DFT results

When MgAl₂Se₄ (No. 46) (C2 order) is calculated with B1WC (remark: doubtful: it includes the strain energy of another functional's geometry), the energy relative to the ordered P4̄2m structure is 30.02 meV per atom.